r2SCAN run on monoclinic Li4PbSnO6 (C2) finished: calculated E_gap = 2.73 eV
r2SCAN run on Mo3Mn (Pm-3n) finished: calculated E_gap = 0.00 eV
HSE06 run on trigonal KTlGeF6 (P312) finished: calculated E_gap = 6.32 eV
HSE06 run on triclinic Y2S6O21 (P-1) finished: calculated E_gap = 7.39 eV